Simulation summary

## copper aluminum bromide CuAlBr$_4$ (P-42c)
DFT-r2SCAN results
shear modulus G: 8 GPa
Young's modulus: 20 GPa

## cesium manganese chloride Cs$_2$MnCl$_6$ (Fm-3m)
r²SCAN+U+rVV10 results
shear modulus G: 8 GPa
Young's modulus: 21 GPa

## gadolinium chromium boride GdCrB$_4$ (Cmmm)
DFT-r2SCAN results
shear modulus G: 205.8 GPa
Young's modulus: 459 GPa

## intermetallic K$_2$NaBi (P6$_3$/mmc)
r²SCAN+rVV10 results
shear modulus G: 9.9 GPa
Young's modulus: 24.3 GPa

## A15 Nb3Al (Pm-3n)
DFT-r2SCAN results
shear modulus G: 32 GPa
Young's modulus: 90 GPa

## titanium cobalt boride Ti$_2$CoB$_2$ (Cmmm)
DFT-r2SCAN results
shear modulus G: 165 GPa
Young's modulus: 391 GPa

## ordered Sr$_{0.5}$Ca$_{0.5}$Ga$_2$ (P-6m2)
DFT-r2SCAN results
shear modulus G: 29 GPa
Young's modulus: 71 GPa

## CoCrSiP (P2$_1$)
DFT-r2SCAN results
shear modulus G: 112 GPa
Young's modulus: 274 GPa

## barium lanthanum fluoride BaLaF$_4$ (P4/mmm)
DFT-r2SCAN results
shear modulus G: 30 GPa
Young's modulus: 79 GPa

## VCsP$_2$O$_7$ (P2$_1$/c)
r²SCAN+U results
shear modulus G: 43 GPa
Young's modulus: 106 GPa

## GdMgPt2 (Fm-3m)
DFT-r2SCAN results
shear modulus G: 17.7 GPa
Young's modulus: 50 GPa

## intermetallic TaRe (Fd-3m)
DFT-r2SCAN results
shear modulus G: 131 GPa
Young's modulus: 343 GPa